Computed values

[r2SCAN+U] monoclinic BaW₁₆O₄₂(P₂O₇)₂ in C2/m: mean Bader basin volume (Ba) = 25.3 Å³, mean Bader basin volume (W) = 9.1 Å³, mean Bader basin volume (P) = 2.8 Å³, mean Bader basin volume (O) = 14.9 Å³
[r2SCAN+rVV10] triclinic C₈H₁₁Br₃Ti in P1̄: mean Bader basin volume (Ti) = 9.5 Å³, mean Bader basin volume (C) = 9.8 Å³, mean Bader basin volume (H) = 6.8 Å³, mean Bader basin volume (Br) = 39.2 Å³
[DFT (r2SCAN)] tetragonal Zr₂Cu₂Au in P4/mbm: mean Bader basin volume (Zr) = 14.2 Å³, mean Bader basin volume (Cu) = 16.2 Å³, mean Bader basin volume (Au) = 24.6 Å³
[r2SCAN+rVV10] monoclinic Tl₃PaPu₂Se₆ in C2/m: mean Bader basin volume (Tl) = 31.4 Å³, mean Bader basin volume (Pa) = 21.8 Å³, mean Bader basin volume (Pu) = 22.5 Å³, mean Bader basin volume (Se) = 33.2 Å³
[DFT (r2SCAN)] cubic NaIr₄P₁₂ in Im3̄: mean Bader basin volume (Na) = 8.5 Å³, mean Bader basin volume (Ir) = 17.4 Å³, mean Bader basin volume (P) = 15.5 Å³
[r2SCAN+U+rVV10] orthorhombic ordered CuGe₀.₇₅Si₀.₂₅O₃ in Pmm2: mean Bader basin volume (Cu) = 10.2 Å³, mean Bader basin volume (Ge) = 7.5 Å³, mean Bader basin volume (Si) = 2.9 Å³, mean Bader basin volume (O) = 13.7 Å³
[DFT (r2SCAN)] C14 SrMg2 in P63/mmc: mean Bader basin volume (Sr) = 24.8 Å³, mean Bader basin volume (Mg) = 34.7 Å³
[DFT (r2SCAN)] orthorhombic Rh₆SiB₂ in Immm: mean Bader basin volume (Rh) = 14.0 Å³, mean Bader basin volume (Si) = 9.5 Å³, mean Bader basin volume (B) = 6.4 Å³